Calculated properties

| Crystal | System | Functional | Remark | Result |
|---|---|---|---|---|
| amorphous Si46N32C26H28 (SiCN:H, [H] = 21 at.%) | one H2O molecule | transition-state theory on rev-vdW-DF2 on r2SCAN+rVV10 geometries | not checked against measurements; the glass is a bond-switching model; for the intact gas, which may also react with the glass; may be too low, as a cell with no path isn't counted; uncertain by an order of magnitude or more; a real film may be far more permeable; in some cells a lower path may be missing | log10 P (P in mol m⁻¹ s⁻¹ Pa⁻¹, dilute gas, 200 °C, median of 4 cells) -28.6; log10 P (P in mol m⁻¹ s⁻¹ Pa⁻¹, dilute gas, 400 °C, median of 4 cells) -24.7 |
| hydrogenated amorphous silicon nitride (a-SiN:H, 20 at.% H, Si44N62H26 supercell) | one NH3 molecule | transition-state theory on r2SCAN+rVV10 | not checked against measurements; the glass is a bond-switching model; for the intact gas, which may also react with the glass; uncertain by an order of magnitude or more; a real film may be far more permeable; in some cells a lower path may be missing | log10 P (P in mol m⁻¹ s⁻¹ Pa⁻¹, dilute gas, 200 °C, median of 5 cells) -36.0; log10 P (P in mol m⁻¹ s⁻¹ Pa⁻¹, dilute gas, 400 °C, median of 5 cells) -30.2 |
| amorphous Al3O3N | one He atom, at one cell's bottleneck, in a ring of 5 Al, 1 N and 4 O atoms, centred 1.67 Å from the nearest atom of the undisturbed glass, closest contact He to O 1.93 Å | transition-state theory on r2SCAN+rVV10 | not checked against measurements; a learned potential made the glass; uncertain by an order of magnitude or more; a real film may be far more permeable | log10(P in mol/m/s/Pa) for the given cell, dilute-gas regime, 25 °C -47.0; log10(P in mol/m/s/Pa) for the given cell, dilute-gas regime, 200 °C -34.6; log10(P in mol/m/s/Pa) for the given cell, dilute-gas regime, 400 °C -28.4 |
| a-Zr2Al2O7 | one He atom, at one cell's bottleneck, in a ring of 2 Al, 2 Zr and 4 O atoms, centred 1.61 Å from the nearest atom of the undisturbed glass, closest contact He to O 2.04 Å | transition-state theory on r2SCAN+rVV10 | not checked against measurements; a learned potential made the glass; bonds of the glass change; uncertain by an order of magnitude or more; a real film may be far more permeable | log10(P in mol/m/s/Pa) for the given cell, dilute-gas regime, 25 °C -49.8; log10(P in mol/m/s/Pa) for the given cell, dilute-gas regime, 200 °C -36.4; log10(P in mol/m/s/Pa) for the given cell, dilute-gas regime, 400 °C -29.6 |
| amorphous SiO2 with one OH group to six Si (modelled as Si36O75H6) | one He atom, at one cell's bottleneck, centred 2.49 Å from the nearest atom of the undisturbed glass, closest contact He to O 2.55 Å | transition-state theory on r2SCAN+rVV10 | not checked against measurements; the glass is a bond-switching model; uncertain by an order of magnitude or more; a real film may be far more permeable | log10(P in mol/m/s/Pa) for the given cell, dilute-gas regime, 25 °C -14.1; log10(P in mol/m/s/Pa) for the given cell, dilute-gas regime, 200 °C -13.7; log10(P in mol/m/s/Pa) for the given cell, dilute-gas regime, 400 °C -13.4 |
| densified amorphous SiO2 | one Ne atom | transition-state theory on PBE0-D3(BJ) on r2SCAN+rVV10 geometries | not checked against measurements; the glass is a bond-switching model; uncertain by an order of magnitude or more; a real film may be far more permeable | log10 P (P in mol m⁻¹ s⁻¹ Pa⁻¹, dilute gas, 25 °C, median of 5 cells) -30.9; log10 P (P in mol m⁻¹ s⁻¹ Pa⁻¹, dilute gas, 200 °C, median of 5 cells) -24.7; log10 P (P in mol m⁻¹ s⁻¹ Pa⁻¹, dilute gas, 400 °C, median of 5 cells) -21.5; log10 P (P in mol m⁻¹ s⁻¹ Pa⁻¹, dilute gas, 900 °C, median of 5 cells) -18.2 |
| hydrogenated amorphous silicon carbonitride (SiCN:H) with 39% H (modelled as Si36N22C28H54) | one Ar atom, at one cell's bottleneck, centred 2.05 Å from the nearest atom of the undisturbed glass, closest contact Ar to H 2.21 Å | transition-state theory on r2SCAN+rVV10 | not checked against measurements; the glass is a bond-switching model; uncertain by an order of magnitude or more; a real film may be far more permeable | log10(P in mol/m/s/Pa) for the given cell, dilute-gas regime, 25 °C -24.5; log10(P in mol/m/s/Pa) for the given cell, dilute-gas regime, 200 °C -20.6; log10(P in mol/m/s/Pa) for the given cell, dilute-gas regime, 400 °C -18.7 |
| a-SiOC (9 at.% C, H-free, Si42C10O64 supercell) | one Xe atom, at one cell's bottleneck, in a ring of 6 Si, 1 C and 5 O atoms, centred 1.78 Å from the nearest atom of the undisturbed glass, closest contact Xe to O 2.57 Å | transition-state theory on r2SCAN+rVV10 | not checked against measurements; the glass is a bond-switching model; uncertain by an order of magnitude or more; a real film may be far more permeable | log10(P in mol/m/s/Pa) for the given cell, dilute-gas regime, 200 °C -76.8; log10(P in mol/m/s/Pa) for the given cell, dilute-gas regime, 400 °C -58.4; log10(P in mol/m/s/Pa) for the given cell, dilute-gas regime, 900 °C -39.8 |
| a-ZrO2 | one He atom | transition-state theory on rev-vdW-DF2 on r2SCAN+rVV10 geometries | not checked against measurements; a learned potential made the glass; uncertain by an order of magnitude or more; a real film may be far more permeable | log10 P (P in mol m⁻¹ s⁻¹ Pa⁻¹, dilute gas, 25 °C, median of 5 cells) -45.7; log10 P (P in mol m⁻¹ s⁻¹ Pa⁻¹, dilute gas, 200 °C, median of 5 cells) -33.7; log10 P (P in mol m⁻¹ s⁻¹ Pa⁻¹, dilute gas, 400 °C, median of 5 cells) -27.7 |
| a-Si2N2O | one N2 molecule, at one cell's bottleneck, in a ring of 5 Si, 4 N and 1 O atoms, centred 1.87 Å from the nearest atom of the undisturbed glass, closest contact N to O 2.18 Å | transition-state theory on r2SCAN+rVV10 | not checked against measurements; a learned potential made the glass; for the intact gas, which may also react with the glass; uncertain by an order of magnitude or more; a real film may be far more permeable | log10(P in mol/m/s/Pa) for the given cell, dilute-gas regime, 25 °C -98.0; log10(P in mol/m/s/Pa) for the given cell, dilute-gas regime, 200 °C -67.7; log10(P in mol/m/s/Pa) for the given cell, dilute-gas regime, 400 °C -52.3; log10(P in mol/m/s/Pa) for the given cell, dilute-gas regime, 900 °C -36.6 |
| amorphous Si4O5N2 | one NH3 molecule | transition-state theory on PBE0-D3(BJ) on r2SCAN+rVV10 geometries | not checked against measurements; a learned potential made the glass; uncertain by an order of magnitude or more; a real film may be far more permeable; in some cells a lower path may be missing, or one of the path's saddles is unconfirmed, so the barrier may be too low | log10 P (P in mol m⁻¹ s⁻¹ Pa⁻¹, dilute gas, 200 °C, median of 5 cells) -27.2; log10 P (P in mol m⁻¹ s⁻¹ Pa⁻¹, dilute gas, 400 °C, median of 5 cells) -23.8; log10 P (P in mol m⁻¹ s⁻¹ Pa⁻¹, dilute gas, 900 °C, median of 5 cells) -20.2 |
| SiOCN (amorphous, 11 at% H, model formula Si40O40N18C10H14) | one HCl molecule | transition-state theory on r2SCAN on r2SCAN+rVV10 geometries | not checked against measurements; the glass is a bond-switching model; for the intact gas, which may also react with the glass; uncertain by an order of magnitude or more; a real film may be far more permeable | log10 P (P in mol m⁻¹ s⁻¹ Pa⁻¹, dilute gas, 200 °C, median of 5 cells) -30.6; log10 P (P in mol m⁻¹ s⁻¹ Pa⁻¹, dilute gas, 400 °C, median of 5 cells) -26.0 |
| hydrogenated amorphous silicon carbide (SiC:H) with 42% H (modelled as Si40C44H60) | one HCl molecule | transition-state theory on r2SCAN on r2SCAN+rVV10 geometries | not checked against measurements; the glass is a bond-switching model; for the intact gas, which may also react with the glass; uncertain by an order of magnitude or more; a real film may be far more permeable; in some cells a lower path may be missing, or the gas reacts beyond the saddle | log10 P (P in mol m⁻¹ s⁻¹ Pa⁻¹, dilute gas, 25 °C, median of 5 cells) -57.8; log10 P (P in mol m⁻¹ s⁻¹ Pa⁻¹, dilute gas, 200 °C, median of 5 cells) -42.2; log10 P (P in mol m⁻¹ s⁻¹ Pa⁻¹, dilute gas, 400 °C, median of 5 cells) -34.3 |
| amorphous silicon oxyfluoride (SiOF) whose F atomic fraction is 7% (represented by Si36F8O68) | one NH3 molecule | transition-state theory on PBE0-D3(BJ) on r2SCAN+rVV10 geometries | not checked against measurements; the glass is a bond-switching model; uncertain by an order of magnitude or more; a real film may be far more permeable; in some cells a lower path may be missing | log10 P (P in mol m⁻¹ s⁻¹ Pa⁻¹, dilute gas, 200 °C, median of 5 cells) -19.9; log10 P (P in mol m⁻¹ s⁻¹ Pa⁻¹, dilute gas, 400 °C, median of 5 cells) -18.6; log10 P (P in mol m⁻¹ s⁻¹ Pa⁻¹, dilute gas, 900 °C, median of 5 cells) -17.2 |
| porous carbon-doped oxide (SiCOH) with a methyl-to-silicon ratio of 2:3 (Si27C18O45H54 supercell) | one HF molecule, at one cell's bottleneck, centred 2.18 Å from the nearest atom of the undisturbed glass, closest contact H to H 2.25 Å | transition-state theory on r2SCAN+rVV10 | not checked against measurements; the glass is a bond-switching model; may hold only below about 10^4 Pa; a lower path may be missing; uncertain by an order of magnitude or more; a real film may be far more permeable | log10(P in mol/m/s/Pa) for the given cell, dilute-gas regime, 25 °C -10.3 |
| organosilicate glass (SiCOH) with 25% of the bridging O atoms replaced by CH2 (Si32C16O48H32 supercell) | one triplet O2 molecule, at one cell's bottleneck, in a ring of 8 Si, 2 C and 6 O atoms, centred 2.11 Å from the nearest atom of the undisturbed glass, closest contact O to H 2.23 Å | transition-state theory on r2SCAN+rVV10 | not checked against measurements; the glass is a bond-switching model; the search can miss sites where the gas takes an electron or reacts; uncertain by an order of magnitude or more; a real film may be far more permeable | log10(P in mol/m/s/Pa) for the given cell, dilute-gas regime, 25 °C -25.8; log10(P in mol/m/s/Pa) for the given cell, dilute-gas regime, 200 °C -22.0; log10(P in mol/m/s/Pa) for the given cell, dilute-gas regime, 400 °C -20.0 |
| a-HfO2 | one H2 molecule | transition-state theory on r2SCAN on r2SCAN+rVV10 geometries | not checked against measurements; a learned potential made the glass; for the intact gas, which may also react with the glass; uncertain by an order of magnitude or more; a real film may be far more permeable; in some cells the gas reacts beyond the saddle, or a lower path may be missing | log10 P (P in mol m⁻¹ s⁻¹ Pa⁻¹, dilute gas, 25 °C, median of 5 cells) -51.4; log10 P (P in mol m⁻¹ s⁻¹ Pa⁻¹, dilute gas, 200 °C, median of 5 cells) -37.5; log10 P (P in mol m⁻¹ s⁻¹ Pa⁻¹, dilute gas, 400 °C, median of 5 cells) -30.5 |
| PSG with a 1:8 P:Si atomic ratio (modeled as Si32P4O74) | one triplet O2 molecule, at one cell's bottleneck, in a ring of 9 Si, 1 P and 10 O atoms, centred 2.18 Å from the nearest atom of the undisturbed glass, closest contact O to O 2.55 Å | transition-state theory on r2SCAN+rVV10 | not checked against measurements; the glass is a bond-switching model; the search can miss sites where the gas takes an electron or reacts; uncertain by an order of magnitude or more; a real film may be far more permeable | log10(P in mol/m/s/Pa) for the given cell, dilute-gas regime, 25 °C -25.4; log10(P in mol/m/s/Pa) for the given cell, dilute-gas regime, 200 °C -21.7; log10(P in mol/m/s/Pa) for the given cell, dilute-gas regime, 400 °C -19.8; log10(P in mol/m/s/Pa) for the given cell, dilute-gas regime, 900 °C -17.7 |
| a-C:H network whose H atomic fraction is 36% (represented by C96H54) | one H2O molecule | transition-state theory on rev-vdW-DF2 on r2SCAN+rVV10 geometries | not checked against measurements; the glass is a bond-switching model; for the intact gas, which may also react with the glass; uncertain by an order of magnitude or more; a real film may be far more permeable | log10 P (P in mol m⁻¹ s⁻¹ Pa⁻¹, dilute gas, 200 °C, median of 5 cells) -27.1; log10 P (P in mol m⁻¹ s⁻¹ Pa⁻¹, dilute gas, 400 °C, median of 5 cells) -23.5 |
| borophosphosilicate glass with three B and two P to 14 Si (modelled as Si28B6P4O75) | one N2 molecule | transition-state theory on rev-vdW-DF2 on r2SCAN+rVV10 geometries | not checked against measurements; the glass is a bond-switching model; uncertain by an order of magnitude or more; a real film may be far more permeable | log10 P (P in mol m⁻¹ s⁻¹ Pa⁻¹, dilute gas, 25 °C, median of 5 cells) -33.2; log10 P (P in mol m⁻¹ s⁻¹ Pa⁻¹, dilute gas, 200 °C, median of 5 cells) -26.4; log10 P (P in mol m⁻¹ s⁻¹ Pa⁻¹, dilute gas, 400 °C, median of 5 cells) -22.9; log10 P (P in mol m⁻¹ s⁻¹ Pa⁻¹, dilute gas, 900 °C, median of 5 cells) -19.2 |
| amorphous HfSiO4 | one He atom | transition-state theory on r2SCAN on r2SCAN+rVV10 geometries | not checked against measurements; a learned potential made the glass; uncertain by an order of magnitude or more; a real film may be far more permeable | log10 P (P in mol m⁻¹ s⁻¹ Pa⁻¹, dilute gas, 25 °C, median of 5 cells) -22.8; log10 P (P in mol m⁻¹ s⁻¹ Pa⁻¹, dilute gas, 200 °C, median of 5 cells) -19.3; log10 P (P in mol m⁻¹ s⁻¹ Pa⁻¹, dilute gas, 400 °C, median of 5 cells) -17.5; log10 P (P in mol m⁻¹ s⁻¹ Pa⁻¹, dilute gas, 900 °C, median of 5 cells) -15.6 |
| a-Ga2O3 | one H2 molecule, at one cell's bottleneck, in a ring of 5 Ga and 5 O atoms, centred 1.58 Å from the nearest atom of the undisturbed glass, closest contact H to O 1.95 Å | transition-state theory on r2SCAN+rVV10 | not checked against measurements; a learned potential made the glass; bonds of the glass change; for the intact gas, which may also react with the glass; uncertain by an order of magnitude or more; a real film may be far more permeable | log10(P in mol/m/s/Pa) for the given cell, dilute-gas regime, 25 °C -46.1; log10(P in mol/m/s/Pa) for the given cell, dilute-gas regime, 200 °C -34.1; log10(P in mol/m/s/Pa) for the given cell, dilute-gas regime, 400 °C -28.0 |
| a-Al2SiO5 | one H2O molecule, at one cell's bottleneck, in a ring of 6 Al, 3 Si and 9 O atoms, centred 1.45 Å from the nearest atom of the undisturbed glass, closest contact H to O 1.65 Å | transition-state theory on r2SCAN+rVV10 | not checked against measurements; a learned potential made the glass; bonds of the glass change; for the intact gas, which may also react with the glass; one of the path's saddles is unconfirmed, so the barrier may be too low; a lower path may be missing; uncertain by an order of magnitude or more; a real film may be far more permeable | log10(P in mol/m/s/Pa) for the given cell, dilute-gas regime, 200 °C -25.7; log10(P in mol/m/s/Pa) for the given cell, dilute-gas regime, 400 °C -22.9; log10(P in mol/m/s/Pa) for the given cell, dilute-gas regime, 900 °C -20.0 |
| organosilicate glass (SiCOH) with CH3/Si = 1/3 (Si30C10O55H30 model) | one CO2 molecule | transition-state theory on r2SCAN+rVV10 | not checked against measurements; the glass is a bond-switching model; may hold only below about 10^5 Pa; uncertain by an order of magnitude or more; a real film may be far more permeable; in some cells one of the path's saddles is unconfirmed, so the barrier may be too low | log10 P (P in mol m⁻¹ s⁻¹ Pa⁻¹, dilute gas, 25 °C, median of 5 cells) -19.4 |